{"compound": "amorphous Si3N4 with 4.3 NH2 and 4.3 NH per nm²", "system": "reaction N-H* + Hf(NMe2)4 → N-Hf(NMe2)3* + HNMe2 (Hf(NMe2)4 = tetrakis(dimethylamido)hafnium) at a full inhibitor layer of benzotriazole (bound by benzotriazole + NH2* → C6H4N3* + NH3; 3.4 per nm²), 1.16 nm² cell, gas at 10 Pa", "method": "transition-state theory on r2SCAN+rVV10", "remark": "not checked against measurements; from a constrained structure, not a true saddle; its edge-sharing tetrahedra may be unusually reactive; one patch of a glass that a learned potential made; the slab has a lower form; with estimated vibrations", "log10 of the prefactor of the reaction from the adsorbed state in s⁻¹ (250 °C)": 8.6, "log10 of the rate constant of the reaction from the adsorbed state in s⁻¹ (250 °C)": -29.6}
{"compound": "monoclinic-phase ZrO2(-111) with no adsorbates", "system": "reaction HfCl3* → HfCl2* + Cl* (further dissociation; following HfCl4 → HfCl3* + Cl*; the grafted Hf is bonded to two O of the surface), in-plane supercell area 1.33 nm²", "method": "r2SCAN+rVV10", "zero-point correction to the activation barrier [eV]": -0.01, "zero-point correction to the reaction energy [eV]": 0.00}
{"compound": "titanium(IV) carbide", "space_group": "Fm-3m, No. 225", "system": "cleavage along the (100) plane, separated between two adjacent mixed Ti–C layers, originally 2.16 Å apart", "method": "r2SCAN meta-GGA", "traction (at a rigid opening of 0.15 Å) [GPa]": 20.9, "traction (at a rigid opening of 0.3 Å) [GPa]": 29.6, "traction (at a rigid opening of 0.45 Å) [GPa]": 31.6, "traction (at a rigid opening of 0.6 Å) [GPa]": 30.0, "traction (at a rigid opening of 0.8 Å) [GPa]": 25.1, "traction (at a rigid opening of 1.05 Å) [GPa]": 18.5}
{"compound": "tetragonal (P42/nmc) HfO2 with Al on 3.12% of the cation sites, Gd on 3.12% of the cation sites and compensating vacancies on 1.56% of the O sites", "system": "stress-free, one quasi-random Hf30AlGdO63 cell", "method": "HSE06 on r2SCAN+rVV10 geometries", "remark": "the same calculation in r2SCAN+rVV10 missed its lab check; the tetragonal cell is distorted, and is tetragonal only on average", "energy relative to the polar Pca21 phase [meV per formula unit]": 16.2}
{"compound": "cubic diindium trioxide", "system": "O self-interstitial, charge -1, spin 1/2, about C1 symmetry, nucleus: In with 7 O at 2.15 to 2.42 Å, 2.15 Å from the atom with the most spin", "method": "r2SCAN on HSE06 geometries", "remark": "this charge is never the stable one; the isotropic part lacks core polarization", "isotropic ¹¹⁵In hyperfine coupling a [MHz]": -119, "axial ¹¹⁵In hyperfine coupling b (A∥ = a + 2b) [MHz]": -3.62}
{"compound": "interstitial oxygen in amorphous gallium zinc oxide (Ga:Zn = 5:1)", "system": "at a site where it rests at charge 0 as a peroxide ion, with O bonded to Ga at 1.87 Å, and O bonded to Ga at 1.87 Å, Ga at 2.11 Å, Fermi level at the conduction band minimum, against ½O2", "method": "HSE06 hybrid DFT", "remark": "a learned potential made the glass; not checked against measurements, and a related check on crystals missed; a single hole may be bound too weakly; one site in one model; includes a lasting rearrangement of the glass", "formation energy (charge -1) [eV]": -0.16}
{"compound": "gas-phase EI fragmentation pathway AlHCl + e⁻ → AlH + Cl⁺ + 2e⁻", "method": "B2GP-PLYP-D3(BJ)//ωB97X-D3(BJ)", "remark": "not checked against measurements", "thermochemical threshold energy at 0 K [eV]": 16.54}
{"compound": "OH-terminated a-SiO2, 4.1 OH/nm²", "system": "etch step (*O)2SiF2 + HF(g) + HF(g) → (*O)SiF3 + *OH + HF(g) (HF breaking the Si-O back bond, with a second HF as the proton's relay), initial bond lengths at one Si site: Si–F 1.58 and 1.58 Å, Si–O 1.59 and 1.61 Å, cell area 1.45 nm²", "method": "rev-vdW-DF2//r2SCAN+rVV10", "remark": "not checked against measurements; one patch of a glass that a learned potential made; one site of one small amorphous model; the reference surface relaxed to a lower form; the surface is metastable, as it has a lower form", "co-adsorption energy of both molecules before reaction (negative if bound) [eV]": -1.06, "reaction energy (from the separated reactants to the separated products) [eV]": -0.23, "reaction energy (from the separated reactants to the separated products, at the best site found) [eV]": -0.53, "reaction energy (from the separated reactants to the adsorbed products, before desorption) [eV]": -0.91}
{"compound": "amorphous TiO2 with 4.1 OH per nm²", "system": "reaction O-H* + Hf(NMe2)4 → O-Hf(NMe2)3* + HNMe2 (Hf(NMe2)4 = tetrakis(dimethylamido)hafnium) at a full inhibitor layer of aniline (bound by aniline + OH* → C6H6N* + H2O; 2.7 per nm²), less one molecule per cell,, 1.46 nm² cell", "method": "optB88-vdW//r2SCAN+rVV10", "remark": "not checked against measurements; from a constrained structure, not a true saddle; one patch of a glass that a learned potential made", "transition-state energy (relative to the separated reactants) [eV]": -1.80, "activation barrier (from the adsorbed state) [eV]": 0.63, "shift of the transition-state energy by the inhibitor (inhibited less uninhibited surface, each at its best site) [eV]": 0.38}
{"compound": "loss of neutral OCH2CF3 from GaCl2(OCH2CF3)⁻ to form GaCl2⁻ in the gas phase", "method": "ωB97M-V//ωB97X-D3(BJ)", "remark": "not checked against measurements", "dissociation energy at 0 K [eV]": 2.50}
{"compound": "Ti at the Σ13 (510)[001] symmetric tilt grain boundary in fcc Cu", "system": "substituting for Cu, 1.02 solute atoms per nm²", "method": "r2SCAN + Landauer transport", "remark": "this method missed its lab check on pure metals' clean boundaries; what a magnetic solute adds depends strongly on the functional; the functionals differ on the solute's moment; may not be converged", "specific resistance of one spin channel alone (spin up) [fΩ m²]": 0.574, "specific resistance of one spin channel alone (spin down) [fΩ m²]": 0.375}
{"compound": "the gas-phase reaction BH2(vinyl) → BH + C2H4", "method": "ωB97M-V//PBE0-D3(BJ)", "remark": "not checked against measurements", "reaction enthalpy at 298 K [kJ/mol]": 375.7, "Gibbs energy of reaction at 298 K and 1 bar [kJ/mol]": 338, "Gibbs energy of reaction at 500 K and 1 bar [kJ/mol]": 313, "Gibbs energy of reaction at 700 K and 1 bar [kJ/mol]": 287}
{"compound": "the gas-phase ion-pair formation e⁻ + MoF → Mo⁺ + F⁻ + e⁻", "method": "PBE0-D3(BJ)//ωB97X-D3(BJ)", "remark": "not checked against measurements", "thermochemical threshold energy at 0 K [eV]": 8.64}
{"compound": "m-hafnium(IV) oxide", "system": "complex formed by Si on the Hf site and Sn on the Hf site, charge 0, atom: O with 1 Si at 1.67 Å, 1 Sn at 2.07 Å and 1 Hf at 2.11 Å, 1.7 Å from the defect", "method": "r2SCAN ΔSCF", "remark": "such values missed their lab check", "core-level O 1s binding-energy shift (relative to the same site in the perfect crystal) [eV]": 1.23, "core-level O 1s binding-energy shift (relative to the mean over O's sites in the perfect crystal) [eV]": 0.99, "initial-state part of the O 1s shift (relative to the same site in the perfect crystal) [eV]": 0.85, "final-state (screening) part of the O 1s shift (relative to the same site in the perfect crystal) [eV]": 0.38}
{"compound": "ferroelectric lithium metaniobate", "space_group": "R3c, No. 161", "system": "interstitial B", "method": "HSE06 hybrid DFT", "remark": "a lower state may be missing; a less sure level; this method missed its lab check on levels", "emission width at 300 K (hole capture at charge +2) [eV]": 0.58}
{"compound": "carborundum", "space_group": "F-43m, No. 216", "system": "C-site Ge at the (111) ISF, net charge 0 e", "method": "HSE06 on r2SCAN geometries (VASP)", "remark": "not checked against measurements", "segregation energy (on the site nearest the fault plane, negative if bound) [eV]": -0.025}